1. AlxGa1−xN (x = 0.1875)/AlN heterostructure, coherently strained to (0001)-oriented Al0.5625Ga0.4375N: HSE06 with spin–orbit coupling (remark: this method failed a lab check: barrier for holes) hole barrier from the first layer into the second layer 0.562 eV
2. β-Al0.25In0.25Ga1.5O3/β-Al0.5In0.25Ga1.25O3 on β-Ga2O3(010): a dielectric-dependent hybrid with spin–orbit coupling (remark: this method failed a lab check: barrier for holes) hole barrier from the first layer into the second layer -0.0787 eV
3. AgNbO3/NaSbO3 heterostructure, coherently strained to (001)-oriented CaTiO3: a dielectric-dependent hybrid with spin–orbit coupling hole barrier from the first layer into the second layer 2.06 eV, computed energy gap of the first layer 1.93 eV, computed energy gap of the second layer 3.93 eV
4. NaSbO3/PbHfxGe1−xO3 (x = 0.25) heterostructure, coherently strained to (001)-oriented NdGaO3: a dielectric-dependent hybrid with spin–orbit coupling hole barrier from the first layer into the second layer -1.68 eV, computed energy gap of the first layer 3.60 eV, computed energy gap of the second layer 3.13 eV
5. BiAlO3/NaSbO3 heterostructure, coherently strained to (001)-oriented NaSbO3: a dielectric-dependent hybrid with spin–orbit coupling hole barrier from the first layer into the second layer 1.78 eV, computed energy gap of the first layer 2.62 eV, computed energy gap of the second layer 3.82 eV
6. Ge/ZnxMg1−xS (x = 0.125) heterostructure, coherently strained to (110)-oriented GaAs: HSE06 with spin–orbit coupling hole barrier from the first layer into the second layer 3.08 eV, computed energy gap of the first layer 0.711 eV, computed energy gap of the second layer 4.22 eV
7. CaSnO3/BaxPb1−xHfO3 (x = 0.5) heterostructure, coherently strained to (001)-oriented SrSnO3: a dielectric-dependent hybrid with spin–orbit coupling hole barrier from the first layer into the second layer -1.18 eV, computed energy gap of the first layer 4.56 eV, computed energy gap of the second layer 3.98 eV
8. Ge/GaAs0.5Sb0.5 on In0.25Ga0.75As(110): HSE06 with spin–orbit coupling hole barrier from the first layer into the second layer 0.122 eV, computed energy gap of the first layer 0.340 eV, computed energy gap of the second layer 0.848 eV
9. NaTaO3/NaxAg1−xNbO3 (x = 0.5) heterostructure, coherently strained to (001)-oriented SrTiO3: a dielectric-dependent hybrid with spin–orbit coupling hole barrier from the first layer into the second layer -1.03 eV, computed energy gap of the first layer 4.45 eV, computed energy gap of the second layer 2.49 eV
10. In0.1875Ga0.8125As0.25Sb0.75/In0.5Al0.125Ga0.375As0.6875Sb0.3125 heterostructure, coherently strained to (001)-oriented In0.5Ga0.5As: HSE06 with spin–orbit coupling hole barrier from the first layer into the second layer 0.358 eV, computed energy gap of the first layer 0.460 eV
11. PbSn0.75Ti0.25O3/CaSnO3 on PbSn0.75Ti0.25O3(001): a dielectric-dependent hybrid with spin–orbit coupling hole barrier from the first layer into the second layer 1.24 eV, computed energy gap of the first layer 3.45 eV, computed energy gap of the second layer 4.61 eV
12. AlxGa1−xN (x = 0.6875)/AlN heterostructure, coherently strained to (10−10)-oriented AlN: HSE06 with spin–orbit coupling (remark: this method failed a lab check: barrier for holes) hole barrier from the first layer into the second layer 0.289 eV
13. β-(InxGa1−x)2O3 (x = 0.125)/β-(AlxGa1−x)2O3 (x = 0.75) heterostructure, coherently strained to (010)-oriented β-Al0.5Ga1.5O3: a dielectric-dependent hybrid with spin–orbit coupling (remark: this method failed a lab check: barrier for holes) hole barrier from the first layer into the second layer 0.120 eV
14. Ge/GaAs0.4375Sb0.5625 on In0.25Al0.125Ga0.625As(110): HSE06 with spin–orbit coupling hole barrier from the first layer into the second layer 0.0553 eV, computed energy gap of the first layer 0.330 eV, computed energy gap of the second layer 0.758 eV
15. BaHf0.25Ti0.75O3/SrHfO3 on SrHfO3(001): a dielectric-dependent hybrid with spin–orbit coupling hole barrier from the first layer into the second layer 0.703 eV, computed energy gap of the first layer 3.35 eV, computed energy gap of the second layer 6.44 eV
16. In0.125Al0.3125Ga0.5625As/ZnSe0.875Te0.125 on In0.125Ga0.875As(110): HSE06 with spin–orbit coupling hole barrier from the first layer into the second layer 0.615 eV, computed energy gap of the first layer 1.53 eV, computed energy gap of the second layer 2.06 eV